| formula | symmetry | method | Im ε$_{inter}$ at ħω = 3 eV | Im ε$_{inter}$ at ħω = 5 eV |
|---|---|---|---|---|
| monoclinic AuPd$_{3}$Te$_{8}$ | C2/m, monoclinic | r2SCAN+rVV10 | 5.8 | 3.9 |